Computed values

r2SCAN + spin-orbit coupling + a Boltzmann size-effect model gives LiPdIn₂ (Fm-3m, no. 225) (Fuchs–Sondheimer p = 0, no grain-boundary scattering, averaged over orientations) (remark: not checked against measurements; its bulk resistivity comes from a calculation that missed its lab check) an electrical resistivity at T = 295 K for a square cross-section interconnect line with 5 nm width of 34.5 uOhm cm, an electrical resistivity at T = 295 K for a square cross-section interconnect line with 10 nm width of 22.1 uOhm cm, an electrical resistivity at T = 295 K for a square cross-section interconnect line with 20 nm width of 15.7 uOhm cm and an electrical resistivity at T = 295 K for a square cross-section interconnect line with 50 nm width of 12.0 uOhm cm. LAK on r2SCAN geometries predicts that an In atom (bonded to 6 O; 3.55 Å from the defect) at interstitial H (charge +1; as a hydroxyl; nearest metals Zn at 2.3 Å, Zn at 2.4 Å, In at 2.5 Å, Ga at 2.7 Å and Ga at 3.4 Å) in low-density amorphous structure of InGaZnO₄ at 5.53 grams per cubic centimetre (remark: such values missed their lab check, which had only other elements; a learned potential made the glass) has a ¹¹⁵In NMR quadrupolar coupling parameter C_Q of 160 MHz. DFT-HSE06 predicts that the Ru_C defect in diamond (C) (spin state with total moment 1 μB for defect charge +1 and 0 μB for defect charge 0) (remark: such values missed their lab check) has a Franck–Condon shift dFC in charge state +1, from the geometry of charge state 0 of 0.05 eV, a Huang–Rhys factor in charge state +1, starting from the geometry of charge state 0 of 0.57, an effective phonon energy ħΩ in charge state +1, along the +1/0 configuration coordinate of 93 meV, a Franck–Condon shift dFC in charge state 0, from the geometry of charge state +1 of 0.06 eV, a Huang–Rhys factor in charge state 0, starting from the geometry of charge state +1 of 0.61 and an effective phonon energy ħΩ in charge state 0, along the +1/0 configuration coordinate of 101 meV. B2GP-PLYP-D3(BJ)//ωB97X-D3(BJ) predicts that the gas-phase dissociative electron attachment e⁻ + AsH2(NMe2) → AsH2⁻ + NMe2 (remark: not checked against measurements) has a thermochemical threshold at 0 K of 1.16 eV. DFT-PBEsol predicts that ZnO (wurtzite), Ca content 25% of cation sites (0 GPa, Zn₃₆Ca₁₂O₄₈ quasirandom supercell, single configuration) (remark: not checked against measurements) has a basal-plane static dielectric constant at fixed strain of 9.06 and a static dielectric constant along c at fixed strain of 11.02. one-shot HSE06 on r2SCAN+rVV10 orbitals and geometries predicts that a free-standing (100) slab of monoclinic (P21/c) ZrO₂ with 2 cation layers (without adsorbed species) (remark: not checked against measurements; the k-mesh can miss a band edge) has a two-surface average ionization energy (IE) of 8.37 eV, an average electron affinity (EA) of the top and bottom surfaces of 3.31 eV and a theoretical bandgap (counting any surface states) of 5.1 eV. r2SCAN+rVV10 predicts that the reaction [C4H9O3P]H* + HfI4 → [C4H9O3P]HfI3* + HI at a full inhibitor layer of butylphosphonic acid (bound by BuPO3H2 + OH* → PC4H10O3* + H2O; 3.4 per nm²) on a-SiO₂ slab with 4.1 surface OH per nm² (lateral cell area: 1.45 nm²) (remark: one patch of a glass that a learned potential made; the slab has a lower form) has a QTAIM charge of the reacting H atom at the transition state of 0.31 e, a QTAIM charge of the reacting O atom at the transition state of -1.48 e, a QTAIM charge of the reacting Hf atom at the transition state of 2.32 e and a QTAIM charge of the reacting I atom at the transition state of -0.32 e. DFT-r2SCAN gives Er-substituted m-phase HfO₂ (P21/c) with an Er cation fraction of 6.25% and a compensating O-vacancy fraction of 1.56% (in-plane cell vectors of the polar phase's (111) plane scaled by 0% biaxial strain, own orientation of lowest energy, one special quasi-random Hf₃₀Er₂O₆₃ cell) (remark: not checked against measurements; the monoclinic phase is strongly distorted) a shortest pseudocubic lattice parameter of 5.083 Å, an intermediate pseudo-cubic cell parameter of 5.190 Å and a largest pseudocubic lattice parameter of 5.404 Å. rev-vdW-DF2 predicts that the reaction MoO2(CH3)I* + H* → MoO2I* + CH4* on Mo(321) (remark: this method puts whole depositions too far uphill) has a reaction energy with each species adsorbed separately of 0.63 eV. r2SCAN+rVV10 predicts that a top Ga atom (originally bonded to 3 N and 3 F) carrying 1 hfac (the surface has 1 F fewer) on GaN(0001), with three F for every four top Ga atoms (lateral cell area of 1.40 nm²) (remark: the polar slab has an unscreened field) has an atoms-in-molecules (AIM) Bader charge of Ga of 1.77 e, a Q_Bader(ligands, total) of -0.71 e, a distance the Ga atom is displaced outwards of -0.15 Å, a minimum bond length of the Ga atom to the surface of 1.91 Å and a remaining surface coordination of the Ga atom, ligands excluded of 3. DFT-HSE06 predicts that interstitial H near the SiO₂/4H-SiC interfaces on both polar faces (2.4 Å into the 4H-SiC from interface 2, the C face, (000-1), of 4H-SiC against SiO2, bonded to 1 C + 1 Si at charge +1, bonded to 1 C at charge -1) (remark: one site in one model) has an integrated spin density in charge state +1 of 0.00 μB, a distance from the H atom to its nearest bonded neighbor, C, in the +1 charge state of 1.076 Å and an atomic charge of H in the intrinsic atomic orbital basis, charge state +1 of 0.12 e. DFT-r2SCAN gives missing oxygen atom in amorphous In-Ga oxide with an In-to-Ga atomic ratio of 2:1 (N = 180 atoms, sample 6) (remark: a learned potential made the glass; not checked against measurements; the RPA puts such levels lower in energy; corrected for the glass's own relaxation) an E_CBM − ε(+2/0), each charge state in its own ground-state site of -0.61 eV.